DFT results

1. WSnS₄ (No. 8): RPA@r²SCAN E_f -0.42 eV/atom
2. germanium diselenide (No. 164): rev-vdW-DF2 E_f -0.13 eV/atom [measured: GeSe2 (phase not stated): formation enthalpy -93.2 kJ/mol (single crystal, 298.15 K, mean of two discrepant calorimetric methods, uncertainty 12 kJ/mol, fluorine combustion)]
3. Hf₂Pt₃Si₄ (No. 164): vdW-DF-C09 (remark: doubtful: it includes the strain energy of another functional's geometry) E_f -0.54 eV/atom
4. Pd₃TeSe₅ (No. 146): rev-vdW-DF2 E_f -0.31 eV/atom
5. Hf5ZrAlAs2 (Amm2): r²SCAN+SOC (remark: doubtful: it includes the strain energy of another functional's geometry) E_f -0.71 eV/atom
6. MgAu₂Ga (No. 194): r2SCAN meta-GGA E_f -0.45 eV/atom
7. C₁₀H₁₀Cl₂CdN₆O₂ (No. 2): DFT-LDA (remark: doubtful: it includes the strain energy of another functional's geometry) E_f -0.42 eV/atom
8. Ga₄AlN₂As₃ (No. 160): DFT (PBEsol) E_f -0.21 eV/atom